DFT results

## beta-Si₃N₄ in P6₃/m, O-P pair (O_N–P_Si), charge +1, spin 1/2, on the N site with 3 Si at a mean 1.73 Å, about Cs symmetry, nucleus: N with 1 P at 1.66 Å and 2 Si at 1.78 to 1.79 Å, 1.66 Å from the atom with the most spin, mean of 2 alike
HSE06 results
remark: this charge is never the stable one
nitrogen-14 hyperfine interaction tensor eigenvalue closest to zero: 11.5 MHz
nitrogen-14 hyperfine interaction tensor eigenvalue with the middle absolute value: 11.6 MHz
principal ¹⁴N hyperfine coupling constant of largest magnitude: 28.2 MHz
core-polarization contribution to the ¹⁴N isotropic hyperfine coupling constant: -5.05 MHz

## wurtzite AlN in P6₃mc, O-vacancy pair (O_N–V_Al), charge -1, spin 1/2, about C1 symmetry, nucleus: N with 3 Al at 1.80 Å, 3.45 Å from the atom with the most spin
HSE06 results
nitrogen-14 hyperfine interaction tensor eigenvalue closest to zero: 1.21 MHz
nitrogen-14 hyperfine interaction tensor eigenvalue with the middle absolute value: 1.23 MHz
principal ¹⁴N hyperfine coupling constant of largest magnitude: 8.84 MHz
core-polarization contribution to the ¹⁴N isotropic hyperfine coupling constant: -2.44 MHz

## wurtzite GaN in P6₃mc, Cu atom occupying a Ga lattice site (Cu_Ga), charge +1, spin 3/2, about C3v symmetry, nucleus: N with 1 Cu at 1.96 Å and 3 Ga at 1.97 to 1.98 Å, 1.96 Å from the atom with the most spin, mean of 3 alike
HSE06 results
nitrogen-14 hyperfine interaction tensor eigenvalue closest to zero: 3.55 MHz
nitrogen-14 hyperfine interaction tensor eigenvalue with the middle absolute value: 3.91 MHz
principal ¹⁴N hyperfine coupling constant of largest magnitude: 20.5 MHz
core-polarization contribution to the ¹⁴N isotropic hyperfine coupling constant: -7.42 MHz